First-principles data

According to MACE-MPA-0 (machine-learned potential), TaPt (space group Amm2) has a shear modulus (Hill average) of 75.13 GPa, a Young's modulus (Hill average) of 204.5 GPa, a Poisson's ratio (Hill average) of 0.361, a longitudinal speed of sound in a polycrystal of 4.296 km/s, a transverse speed of sound in a polycrystal of 2.003 km/s and an elastic Debye temperature of 262.8 K.